Computed values

When unstrained BaF2 (fluorite, Fm-3m) is measured, the smallest direct gap is 11.0 eV (single crystal, Γ15-Γ1 interband transition, above exciton peak, reflection spectra). Within WC, BaF₂ [P4/nmm, #129] (under uniaxial strain of -1.5% in the [110] direction) is found to have a computed smallest direct gap of 6.434 eV.

Ga₄Ag₃PdSrBa [I2₁2₁2₁, #24] (under uniaxial strain of +1.5% in the [001] direction) was studied in PET-MAD-S 1.6 (machine-learned potential), where its volume equals 22.2 Å³/atom.

Within HSE06, CdLi₂SiS₂Se₂ [Cc, #9] ((001) in-plane biaxial strain of -0.75%) is found to have a computed smallest direct gap of 3.114 eV.

BaPbTa2Se6 [P4/mmm] was studied in r2SCAN+rVV10 (remark: doubtful), where its density of states within about 0.2 eV of the Fermi level equals 0.371 states/eV per atom.

Within LDA, TiW2Re4 [I4mm] (remark: doubtful: it includes the strain energy of another functional's geometry) is found to have a formation energy of 0.00 eV/atom.

Within HSE06, PbIn₃Ru₂ [Pmmm, #47] is found to have a density of states within about 0.4 eV of the Fermi level of 0.429 states/eV per atom.

Within optB88-vdW, ordered ZrIn₀.₅Al₀.₂₅Ga₀.₂₅ [Cmmm, #65] ((001) in-plane biaxial strain of +1%) is found to have a density of states within about 0.4 eV of the Fermi level of 0.695 states/eV per atom.

Within HSE06, PbSrCu₂Lu₂S₆ [Amm2, #38] (remark: doubtful) is found to have a mean electron effective mass of 0.60 m_e.

As measured, unstrained TiMgO3 (R-3) has a band gap of 3.7 eV (298 K). Within PBEsol, TiMgO₃ [P4mm, #99] (same cell size and shape as MgHfO₃) is found to have a computed smallest direct gap of 3.084 eV.

CuRu₂Ti₃ [P4/mmm, #123] was studied in MVS, where its density of states within about 0.4 eV of the Fermi level equals 0.652 states/eV per atom.

Within PET-MAD-S 1.6 (machine-learned potential), AlMoNb₂ [P4₂/mmc, #131] is found to have a transverse speed of sound in a polycrystal of 2.938 km/s and an elastic Debye temperature of 382.8 K.

Within PBEsol+DMFT, PtCo₈ [I4/mmm, #139] (under uniaxial strain of -0.5% in the [110] direction) is found to have a largest lasting moment of a d shell in the paramagnet of 0.747 μB, a largest instantaneous moment of a d shell of 1.619 μB and a mass enhancement of the quasiparticles of 2.159.

Within LDA, Ru₂CeMgP₂ [P3̄m1, #164] is found to have a volume of 15.7 Å³/atom.

Within HSE06+D3, C₁₂H₁₀Cl₂HgN₂O₄ [P1̄, #2] ((001) in-plane biaxial strain of -1.5%) is found to have a longest distance from Hg to its first shell of neighbours of 2.922 Å.

Within PET-OMat-S (machine-learned potential), Zr₄CoN₅ [I4/m, #87] (remark: not the ground state) is found to have a bulk modulus of 230 GPa.

Sn₃In₃Au₄Sb₂ [R3m, #160] ((0001) in-plane biaxial strain of +0.5%) was studied in OFR2, where its density of states within about 0.4 eV of the Fermi level equals 0.435 states/eV per atom.